DFT results

Compound; Symmetry; Theory; Remark; NbPtCu4–NbPtNi4 mixing energy (F-43m endmembers as reference) [meV per atom]
Ni2Cu2PtNb; Imm2; DFT (LDA); doubtful: it includes the strain energy of another functional's geometry; 4.288